DFT results

Q: What does B2GP-PLYP-D3(BJ)//ωB97X-D3(BJ) give for the gas-phase dissociative ionization e⁻ + AlCl2(hmds) → AlCl2 + hmds⁺ (rearranged) + 2 e⁻ (hmds: bis(trimethylsilyl)amido) (remark: not checked against measurements)?
A: The reaction threshold energy from thermochemistry at 0 K is 10.47 eV.

Task: estimate the r²SCAN result for an In atom (bonded to 5 O; 2.78 Å from the defect) at interstitial H (charge -1; as a hydroxyl; nearest metals Zn at 2.2 Å, Zn at 2.5 Å, Zn at 2.6 Å, In at 2.8 Å and In at 2.9 Å) in a-In-Zn-O (cation ratio In:Zn = 1:2) (remark: such values missed their lab check, which had only other elements; a learned potential made the glass; it may ionize in a larger cell; metals trap two of the electrons, and in HSE06 such forms are almost never as stable as charge +1).
Answer: quadrupole coupling constant C_Q of ¹¹⁵In 243 MHz and asymmetry parameter η of the electric field gradient tensor 0.67

Task: estimate the DD-PBE0 on HSE06 geometries result for the Mg-Zn pair (MgGa–ZnGa) in alpha-GaN (charge -1, spin 1/2, about C1 symmetry, nucleus: Ga with 4 N at 1.93 to 1.95 Å, 3.64 Å from the atom with the most spin) (remark: the isotropic part lacks core polarization).
Answer: Fermi contact term for ⁶⁹Ga -22.9 MHz and ⁶⁹Ga anisotropic hyperfine parameter b (A∥ = a + 2b) 0.41 MHz

Q: What does detailed balance with unit sticking on r²SCAN+rVV10//rev-vdW-DF2 give for Al(C2H5)2F adsorbed on Al-terminated D023-ZrAl3(110) (remark: the same calculation in rev-vdW-DF2 missed its lab check on binding energies; some starts fell apart, so it may be short-lived)?
A: The log10(k_des/s⁻¹) at 200 °C is -1.7, the log10(k_des/s⁻¹) at 300 °C is 1.7 and the log10(k_des/s⁻¹) at 400 °C is 4.2.